DFT results

## Cl/Ge(111) at +1.2% strain
VASP (PBE) results
grafting energy: -0.452 eV per site
ionisation potential: 6.01 eV
electron affinity: 6.01 eV

## C-face 3C-SiC(111) with a mixed termination of 1/3 CN, 1/3 NC and 1/3 P under +2% strain
VASP (PBE) results
grafting energy: 0.463 eV per site
ionisation potential: 9.79 eV
electron affinity: 8.56 eV

## F on Si(111)
DFT-PBEsol results
grafting energy: -0.795 eV per site

## ⅔ CH3 + ⅓ Br on Si(111)
DFT-PBEsol results
grafting energy: -0.0461 eV per site

## H/OH-functionalized (111) diamond (H:OH = 2:1, ε = −0.7%)
Our DFT code (LDA) results
grafting energy: 0.261 eV per site
ionisation potential: 4.07 eV

## diamond (111) terminated with 2/3 F and 1/3 H
DFT-PBEsol results
grafting energy: 0.692 eV per site

## H/Cl co-terminated 3C-SiC(111) (C face, θ_H = 2/3, θ_Cl = 1/3)
VASP (PBE) results
grafting energy: 0.308 eV per site
ionisation potential: 5.48 eV
electron affinity: 4.13 eV

## (111)-oriented silicon with a mixed monolayer (⅓ CN, ⅔ Br) under an applied strain of −1%
VASP (PBE) results
grafting energy: -0.403 eV per site
ionisation potential: 6.41 eV
electron affinity: 5.93 eV